At the r2SCAN meta-GGA level, AuZn13 (C2/m) shows an interband ε2 (3 eV) of 13 and an interband ε2 (5 eV) of 2.1.
According to r2SCAN meta-GGA, ZrPd6Pt2 (P42/mnm) has an interband ε2 (0.5 eV) of 83, an interband ε2 (0.75 eV) of 57, an interband ε2 (1 eV) of 39, an interband ε2 (1.25 eV) of 35, an interband ε2 (1.5 eV) of 27 and an interband ε2 (2 eV) of 22.
According to r2SCAN+rVV10, Bi2Cu2ScO4Te2 (I4/mmm) has an interband ε2 (0.5 eV) of 3.7, an interband ε2 (0.75 eV) of 3.3, an interband ε2 (1 eV) of 4.0, an interband ε2 (1.25 eV) of 5.1, an interband ε2 (1.5 eV) of 2.9 and an interband ε2 (2 eV) of 1.8.
According to r2SCAN meta-GGA, Mg2Ag5In5 (Pmmm) has an interband ε2 (0.5 eV) of 111, an interband ε2 (0.75 eV) of 68, an interband ε2 (1 eV) of 36, an interband ε2 (1.25 eV) of 30, an interband ε2 (1.5 eV) of 26 and an interband ε2 (2 eV) of 19.
According to r2SCAN meta-GGA, Sc3Zn9Al2 (Immm) has an interband ε2 (3 eV) of 16 and an interband ε2 (5 eV) of 9.1.
According to r2SCAN meta-GGA, YRuZn2 (Pnma) has an interband ε2 (0.5 eV) of 77, an interband ε2 (0.75 eV) of 42, an interband ε2 (1 eV) of 40, an interband ε2 (1.25 eV) of 38, an interband ε2 (1.5 eV) of 27 and an interband ε2 (2 eV) of 19.
According to r2SCAN meta-GGA, Cu3Ag (P63/mmc) has an interband ε2 (3 eV) of 6.9 and an interband ε2 (5 eV) of 4.0.
At the r2SCAN meta-GGA level, PdAg6Au (P-6m2) shows an interband ε2 (3 eV) of 5.1 and an interband ε2 (5 eV) of 4.0.